TiN (100), bare, reaction Cu(dmap)2 → Cu(dmap)* + dmap* (Cu(dmap)2 = bis(1-dimethylamino-2-propoxo)copper), 1.78 nm² surface unit cell / r2SCAN+rVV10 (remark: a structure isn't fully relaxed) / Cu-O distance at the transition state (a bond that the reaction breaks) 3.34 Å / Cu-N distance at the transition state (a bond that the reaction breaks) 4.81 Å / lower bound on the transition state's imaginary frequency 65 cm-1 / zero-point correction to the transition-state energy (relative to the separated reactants) 0.00 eV